Formula	Symmetry	Case	Functional	Remark	Result
amorphous multicomponent oxide with In, Ga and Zn cations in a mole ratio of 2:1:3	-	O atom (bonded to 1 In and 3 Zn; 2.47 Å from the defect) at an O vacancy (charge +2; the missing O was bonded to 1 In, 1 Ga and 2 Zn; nearest metals Zn at 2.1 Å, Zn at 2.2 Å, In at 2.4 Å, Ga at 2.5 Å and In at 3.0 Å)	r2SCAN	not checked against measurements; a learned potential made the glass; without the cell's charged background, about 0.2 eV higher per unit of positive charge; with the core hole its sign may differ	initial-state O 1s core-level binding energy shift relative to the O average in the defect-free film 0.55 eV; initial-state ΔBE(O 1s) vs. the same atom without the defect 0.56 eV
amorphous InGaZnO4	-	In atom (bonded to 6 O; 3.99 Å from the defect) at an O vacancy (charge 0; the missing O was bonded to 2 In and 2 Zn; nearest metals In at 1.4 Å, Zn at 1.8 Å, In at 2.4 Å, Zn at 2.8 Å and In at 3.8 Å)	r2SCAN	such values missed their lab check, which had only other elements; a learned potential made the glass	QCC C_Q for In-115 -174 MHz; quadrupolar asymmetry parameter ηQ 0.89
a-Al3O3N	-	one He atom, at one cell's bottleneck, in a ring of 4 Al, 1 N and 3 O atoms, centred 1.7 Å from the nearest atom of the undisturbed glass, closest contact He to Al 1.87 Å, at the transition state	r2SCAN+rVV10	a learned potential made the glass	net atomic charge on He (Bader) -0.07 e; max. glass-atom displacement 0.27 angstrom; glass-network distortion energy ΔE_dist 0.29 eV
layered hexagonal (held flat) AlN with In on 16.7% of the cation sites	-	clamped to the wurtzite phase's (0001) plane at -2% biaxial strain, one quasi-random Al40In8N48 cell	r2SCAN+rVV10	-	average Bader charge per Al atom 2.51 e; average Bader charge per In atom 1.62 e; average Bader charge per N atom -2.36 e
clean (111) facet of Pt	-	tricarbonyl(trimethylenemethane)ruthenium adsorbed on a full inhibitor layer of acetylacetone (enol) (bound by Hacac → C5H7O2* + ½ H2; 2.4 per nm²), less one molecule per cell,, surface cell area 1.67 nm²	transition-state theory on optB88-vdW//r2SCAN+rVV10	not checked against measurements; with estimated vibrations	kB T² d ln k_des/dT for molecular desorption at 250 °C 2.08 eV; lg(k_des/s⁻¹), molecular desorption, T = 150 °C -6.0; lg(k_des/s⁻¹), molecular desorption, T = 250 °C -1.2; lg(k_des/s⁻¹), molecular desorption, T = 350 °C 2.0
PtSi	Pnma	(001) slab, outer planes as cut: Si/Si/Pt/Pt at depths of 0.0/1.0/1.7/2.3 Å, axes: 5.7 × 3.6 × 6.0 Å	rev-vdW-DF2	not checked against measurements	surface energy σ (at mid-range chemical potentials) 1.98 J m⁻²; surface energy σ (Si-poor limit) 2.18 J m⁻²; surface energy σ (Si-rich limit) 1.77 J m⁻²
adsorbed HCl on a fluorinated monoclinic ZrO2 (-111) surface carrying 18.0 F atoms per nm²	-	molecular adsorption, coverage 0.75 nm⁻²	rev-vdW-DF2//r2SCAN+rVV10	not checked against measurements; the surface is metastable, as it has a lower form; a bond of the surface opens	Ead (negative values indicate attraction to the surface) -0.31 eV
Mn substituting for Al at the Σ5 (310)[001] symmetric tilt grain boundary in CsCl-type RuAl	-	one solute atom per 0.84 nm²	r2SCAN	not checked against measurements; the host has moments that may be an artifact	change in ideal work of separation per segregant atom, Rice-Wang thermodynamic model, segregant remaining at its as-fractured site (negative if embrittling) 0.24 eV; change in work of separation per unit area (solute left in its as-cleaved position) 0.05 J m⁻²; solute segregation energy to the free surface of RuAl, substitutional bulk reference, no migration to another surface site after cleavage (negative favours segregation) 0.07 eV
Σ21 (4-21)[11-2] symmetric tilt grain boundary in bcc Nb	-	-	RPBE	not checked against measurements	work of separation per unit area 3.18 J m⁻²
gas-phase dissociative ionization e⁻ + AlH(NEt2) → Al(NEt2) + H⁺ + 2 e⁻	-	-	r2SCAN-D4//ωB97X-D3(BJ)	not checked against measurements	thermodynamic threshold energy at 0 K 15.60 eV
fluorine adatom on fluorine-precovered iridium (111) (11.6 × 10¹⁴ preadsorbed atoms/cm²)	-	supercell area of 1.03 nm²	RPBE//rev-vdW-DF2	the same calculation in rev-vdW-DF2 missed its lab check on clean surfaces	adsorption energy, with more negative values meaning stronger binding -2.95 eV; shift in adsorption energy vs. the clean surface (positive if weaker) 0.24 eV
amorphous multicomponent oxide with In, Ga and Zn cations in a mole ratio of 2:1:1	-	In atom (bonded to 5 O; 3.40 Å from the defect) at interstitial H (charge -1; as H on metal; nearest metals In at 1.7 Å, In at 2.1 Å, Zn at 2.5 Å, In at 3.2 Å and In at 3.4 Å)	HSE06 on r2SCAN geometries	such values missed their lab check, which had only other elements; a learned potential made the glass; usually not the lowest form at this charge; includes a lasting rearrangement of the glass	QCC C_Q for In-115 128 MHz